First-principles data

When tetragonal TbIr2Si2 (space group I4/mmm, tetragonal) is calculated with DFT-r2SCAN, the root mean square electron velocity on the Fermi surface is 0.56 ×10⁶ m/s, the logarithmic average phonon frequency ω_log is 20 meV, the ħω̄_2 is 29 meV, the electron-phonon coupling constant λ times mean square phonon energy is 300 meV², the energy below which phonons contribute 50% of the EPC constant λ is 14 meV and the phonon cutoff energy is 60 meV. When orthorhombic PtSi2 (space group Pnnm, orthorhombic) is calculated with PBEsol + SOC, the root mean square electron velocity on the Fermi surface is 0.51 ×10⁶ m/s, the logarithmic average phonon frequency ω_log is 18 meV, the ħω̄_2 is 26 meV, the electron-phonon coupling constant λ times mean square phonon energy is 270 meV², the energy below which phonons contribute 50% of the EPC constant λ is 18 meV and the phonon cutoff energy is 56 meV. When Y2Pd2In (space group P4/mbm) is calculated with DFT-r2SCAN, the root mean square electron velocity on the Fermi surface is 0.45 ×10⁶ m/s, the logarithmic average phonon frequency ω_log is 11 meV, the ħω̄_2 is 13 meV, the electron-phonon coupling constant λ times mean square phonon energy is 62 meV², the energy below which phonons contribute 50% of the EPC constant λ is 11 meV and the phonon cutoff energy is 22 meV. When hexagonal close-packed osmium is calculated with PBEsol + SOC, the root mean square electron velocity on the Fermi surface is 0.76 ×10⁶ m/s, the logarithmic average phonon frequency ω_log is 20 meV, the ħω̄_2 is 21 meV, the electron-phonon coupling constant λ times mean square phonon energy is 180 meV², the energy below which phonons contribute 50% of the EPC constant λ is 21 meV and the phonon cutoff energy is 28 meV. We ran DFT-r2SCAN on orthorhombic PrSn2 (space group Cmmm, orthorhombic) and found that its root mean square electron velocity on the Fermi surface is 0.73 ×10⁶ m/s, its logarithmic average phonon frequency ω_log is 9.1 meV, its ħω̄_2 is 11 meV, its electron-phonon coupling constant λ times mean square phonon energy is 57 meV², its energy below which phonons contribute 50% of the EPC constant λ is 9.5 meV and its phonon cutoff energy is 20 meV. When hcp zinc (space group P63/mmc, hexagonal) is calculated with DFT-r2SCAN, the root mean square electron velocity on the Fermi surface is 1.58 ×10⁶ m/s, the logarithmic average phonon frequency ω_log is 11 meV, the ħω̄_2 is 14 meV, the electron-phonon coupling constant λ times mean square phonon energy is 87 meV², the energy below which phonons contribute 50% of the EPC constant λ is 10 meV and the phonon cutoff energy is 28 meV. When fluorite-type AuIn2 is calculated with DFT-r2SCAN, the root mean square electron velocity on the Fermi surface is 1.25 ×10⁶ m/s, the logarithmic average phonon frequency ω_log is 8.1 meV, the ħω̄_2 is 11 meV, the electron-phonon coupling constant λ times mean square phonon energy is 46 meV², the energy below which phonons contribute 50% of the EPC constant λ is 9.1 meV and the phonon cutoff energy is 18 meV. We ran DFT-r2SCAN on hexagonal LuNiAl (space group P-62m, hexagonal) and found that its root mean square electron velocity on the Fermi surface is 0.46 ×10⁶ m/s, its logarithmic average phonon frequency ω_log is 14 meV, its ħω̄_2 is 19 meV, its electron-phonon coupling constant λ times mean square phonon energy is 140 meV², its energy below which phonons contribute 50% of the EPC constant λ is 13 meV and its phonon cutoff energy is 40 meV.